{"formula": "tetragonal In4P2AsSb", "sg": "P-4m2, No. 115", "case": "-0.75% biaxial strain in the (001) plane", "xc": "PBE+D3(BJ)", "strain energy [meV per atom]": 0.732, "mean biaxial stress (tension positive) [GPa]": -0.557}
{"formula": "monoclinic SiGe5N8", "sg": "Pm, No. 6", "case": "+1% biaxial strain in the (001) plane", "xc": "PET-OMAD-S (machine-learned potential)", "strain energy [meV per atom]": 2.638, "mean biaxial stress (tension positive) [GPa]": 3.457}
{"formula": "tetragonal LaAlO3", "sg": "I4/mcm, No. 140", "case": "+2% uniaxial strain along [001]", "xc": "RPBE", "strain energy [meV per atom]": 2.667, "tension-positive uniaxial stress [GPa]": 4.176}
{"formula": "monoclinic SnCSi2O8", "sg": "C2, No. 5", "case": "-2.25% biaxial strain in the (001) plane", "xc": "DFT (PBEsol)", "remark": "doubtful: it includes the strain energy of another functional's geometry", "strain energy [meV per atom]": -8.874}
{"formula": "AgI-IV", "case": "+1.5% biaxial strain in the (001) plane", "xc": "PBE+D3", "strain energy [meV per atom]": 0.566, "mean biaxial stress (tension positive) [GPa]": 0.167}
{"formula": "rhombohedral Zr4WC5", "sg": "R-3m, No. 166", "case": "+1.2% uniaxial strain along [0001]", "xc": "CHGNet 0.3.0 (machine-learned potential)", "strain energy [meV per atom]": 1.167, "tension-positive uniaxial stress [GPa]": 2.570}
{"formula": "tetragonal Sr2MnS4", "sg": "I4/mmm, No. 139", "case": "+3.6% biaxial strain in the (001) plane", "xc": "PET-OMat-S (machine-learned potential)", "strain energy [meV per atom]": 14.99, "mean biaxial stress (tension positive) [GPa]": 2.728}
{"formula": "trigonal In4YSc3N8", "sg": "P3m1, No. 156", "case": "-3% biaxial strain in the (11-20) plane", "xc": "SevenNet-0 (machine-learned potential)", "strain energy [meV per atom]": 11.78, "mean biaxial stress (tension positive) [GPa]": -3.696}
{"formula": "cubic BaTiO3", "sg": "Pm-3m, No. 221", "case": "+2.4% shear strain between [001] and [110]", "xc": "PET-OMat-S (machine-learned potential)", "strain energy [meV per atom]": 2.831, "shear stress [GPa]": 2.862}
{"formula": "CsGaS2-mC16", "sg": "C2/c", "case": "-2.4% biaxial strain in the (001) plane", "xc": "DFT (PBE)", "strain energy [meV per atom]": 3.547, "mean biaxial stress (tension positive) [GPa]": -0.616}
{"formula": "orthorhombic SnSiO4", "sg": "Cmmm, No. 65", "case": "+1.5% biaxial strain in the (010) plane", "xc": "DFT (PBEsol)", "strain energy [meV per atom]": 9.294, "mean biaxial stress (tension positive) [GPa]": 10.05}
{"formula": "rhombohedral Ga3Al2As4Sb", "sg": "R3m, No. 160", "case": "-1.6% biaxial strain in the (0001) plane", "xc": "GFN1-xTB (tight binding)", "strain energy [meV per atom]": 4.684, "mean biaxial stress (tension positive) [GPa]": -2.014}
{"formula": "Sn3Ge4Si3", "sg": "Cm", "case": "-3% biaxial strain in the (001) plane", "xc": "GFN1-xTB (tight binding)", "strain energy [meV per atom]": 14.45, "mean biaxial stress (tension positive) [GPa]": -2.779}
{"formula": "orthorhombic WTi3Si4", "sg": "Pmm2, No. 25", "case": "-1% uniaxial strain along [001]", "xc": "PET-MAD-S 1.6 (machine-learned potential)", "strain energy [meV per atom]": 0.609, "tension-positive uniaxial stress [GPa]": -0.920}
{"formula": "orthorhombic TaNbP2", "sg": "Imm2, No. 44", "case": "+2% biaxial strain in the (001) plane", "xc": "PET-OMAD-S (machine-learned potential)", "strain energy [meV per atom]": 13.02, "mean biaxial stress (tension positive) [GPa]": 6.720}
{"formula": "rock-salt TiN", "sg": "Fm-3m", "case": "+1% biaxial strain in the (001) plane", "xc": "PET-OMAD-S (machine-learned potential)", "strain energy [meV per atom]": 3.771, "mean biaxial stress (tension positive) [GPa]": 6.323}